First-principles data

Formula, Space group, System, Method, Remark, Result
one P atom on a free-standing trigonal-prismatic (1H) MoS2 monolayer with one missing S in each face at the closest possible spacing, -, -, rev-vdW-DF2 on r2SCAN+rVV10 geometries, barely checked against measurements, "binding energy (at its deepest site, against the free atom, positive if bound) 4.64 eV; energy relative to an adatom on the pristine sheet (at its deepest site) -3.69 eV"
Si vacancy on the Si-terminated (112) surface of C11b MoSi2, -, most stable of the surface-atom displacements tried in the original surface cell, r2SCAN, this method missed its lab check on pure metals' adatoms; may depend on the cell's size; this form of the face wouldn't be stable in equilibrium, migration barrier (along [11-1]) 1.04 eV; migration barrier (across [11-1]) 0.24 eV
fluorine diffusion toward the stepped Mo(321) surface from below, -, "surface coverage of 10.8 F atoms per nm², 6 per supercell, most weakly adsorbed atom going from its most favorable site no deeper than 2.15 Å to its most favorable surface site, the rest left on the surface", RPBE + harmonic transition-state theory on rescaled rev-vdW-DF2 geometries and vibrations, not checked against measurements; a lower route may have been missed, log10 of the rate constant in s⁻¹ (200 °C) 9.8; log10 of the rate constant in s⁻¹ (300 °C) 10.3; log10 of the rate constant in s⁻¹ (400 °C) 10.7
monoclinic HfO2, -, "La(Hf)–Ta(Hf) center, charge -1, spin 1/2, about C1 symmetry, nucleus: Ta with 7 O at 1.98 to 2.25 Å, part of the defect and with the most spin", DD-PBE0 on HSE06 geometries, -, net spin on the atom (in its Voronoi cell) 0.663 electrons
zinc-blende GaAs, F-43m, "O on As's site next to interstitial H, charge 0, C3v symmetry, local vibrational mode: the 2nd highest of 4, shared by the defect's O and H, 2-fold degenerate", HSE06 at r2SCAN's lattice, the cell may be too small, "harmonic wavenumber (64-site cell, one k-point) 447 cm-1"
gas-phase protolysis Ru(C2H5)Cp(CO)2 + HBr → RuCpBr(CO)2 + C2H6, -, -, r2SCAN-D4//ωB97X-D3(BJ), the same calculation in ωB97M-V missed its lab check on activation energies, "transition-state enthalpy at 298 K (relative to the separated reactants, singlet path, step 1 of 2) 56.9 kJ/mol"
amorphous In-Ga-Zn oxide (In:Ga:Zn = 1:4:1), -, "O atom (bonded to 3 Ga; 2.83 Å from the defect) at interstitial H (charge -1; as H on metal; nearest metals Ga at 1.6 Å, Ga at 2.1 Å, In at 3.1 Å, Ga at 3.3 Å and Ga at 3.4 Å)", HSE06 on r2SCAN geometries, such values missed their lab check; a learned potential made the glass; usually not the lowest form at this charge; includes a lasting rearrangement of the glass, quadrupole coupling C_Q of ¹⁷O 4.99 MHz
HfC, Fm-3m, interstitial Rh, PBEsol on r2SCAN geometries, not checked against measurements; it pushes an atom of C off its site, solution energy (against bulk Rh) 7.24 eV